F16TeW3 (space group P1) by DD-RSH-CAM with spin-orbit coupling => theoretical band gap 2.62 eV
Bi25Li2Mg24Na26Rh (space group P4) by HSE06 hybrid DFT => theoretical band gap 0.00 eV